[HSE06 hybrid DFT] tetragonal Pd5GaP (P4/mmm, No. 123): computed VBM–CBM gap = 0.00 eV
[DFT-LDA] monoclinic Be2Ge2P3Bi (C2, No. 5): heat of formation = -0.10 eV per atom